Simulation summary

DFT-r2SCAN run on europium rhodium boride (Eu₂Rh₅B₄) (Fmmm, #69) finished: electrons per atom (filled shells, B 2p) = 2.3, band centre from the Fermi level (filled shells, B 2p) = -3.90 eV
DFT-r2SCAN run on V₂Mn₂Ga intermetallic (I4mm, #107) finished: electrons per atom (filled shells, Ga 4p) = 2.6, band centre from the Fermi level (filled shells, Ga 4p) = -3.40 eV
DFT-r2SCAN run on Hf₂ZrGa₄ intermetallic (I4/mmm, #139) finished: electrons per atom (filled shells, Hf 5d) = 3.2, band centre from the Fermi level (filled shells, Hf 5d) = -2.21 eV, electrons per atom (filled shells, Zr 4d) = 2.9, band centre from the Fermi level (filled shells, Zr 4d) = -1.50 eV, electrons per atom (filled shells, Ga 4s) = 1.0, band centre from the Fermi level (filled shells, Ga 4s) = -6.93 eV
DFT-r2SCAN run on YScRuIr intermetallic (F-43m, #216) finished: electrons per atom (filled shells, Ir 5d) = 8.1, band centre from the Fermi level (filled shells, Ir 5d) = -2.53 eV
DFT-r2SCAN run on Pd₂AgCd₃ intermetallic (P4/mmm, #123) finished: electrons per atom (filled shells, Pd 4d) = 9.6, band centre from the Fermi level (filled shells, Pd 4d) = -2.87 eV, electrons per atom (filled shells, Ag 4d) = 9.9, band centre from the Fermi level (filled shells, Ag 4d) = -5.17 eV, electrons per atom (filled shells, Cd 4d) = 10, band centre from the Fermi level (filled shells, Cd 4d) = -9.25 eV
DFT-r2SCAN run on manganese iron silicide (MnFe₄Si₃) (Amm2, #38) finished: electrons per atom (filled shells, Mn 3d) = 5.8, band centre from the Fermi level (filled shells, Mn 3d) = -2.73 eV, electrons per atom (filled shells, Fe 3d) = 6.9, band centre from the Fermi level (filled shells, Fe 3d) = -2.58 eV, electrons per atom (filled shells, Si 3p) = 3.1, band centre from the Fermi level (filled shells, Si 3p) = -4.78 eV
DFT-r2SCAN run on Sc₄Pt₃Ga intermetallic (R-3m, #166) finished: electrons per atom (filled shells, Sc 3d) = 1.8, band centre from the Fermi level (filled shells, Sc 3d) = -2.75 eV, electrons per atom (filled shells, Pt 5d) = 9.0, band centre from the Fermi level (filled shells, Pt 5d) = -3.76 eV, electrons per atom (filled shells, Ga 4s) = 1.3, band centre from the Fermi level (filled shells, Ga 4s) = -6.64 eV
DFT-r2SCAN run on Sr2IrPd3Ga4 (P-4m2) finished: electrons per atom (filled shells, Ga 4p) = 2.2, band centre from the Fermi level (filled shells, Ga 4p) = -2.93 eV